compound	space group	system	functional	result
Al8Cr4La (110) surface	No. 139	outermost layer half a layer of LaCr2, subsurface 2 Al	DFT-r2SCAN	outward displacement of the outermost La atoms relative to the slab centre -0.07 Å; outward displacement of the outermost Cr atoms relative to the slab centre -0.12 Å
C9H9ClCuN5	P-1	(011) surface, ending in H over H and CH	r²SCAN+rVV10	outward displacement of the outermost H atoms relative to the slab centre 0.10 Å
BaF12V2 (001) surface	No. 5	outermost layer F, subsurface F and F	r²SCAN+rVV10	outward displacement of the outermost F atoms relative to the slab centre 0.00 Å
B2IrMo2 (221) surface	No. 58	outermost layer B, subsurface Mo2B	DFT-r2SCAN	outward displacement of the outermost B atoms relative to the slab centre -0.08 Å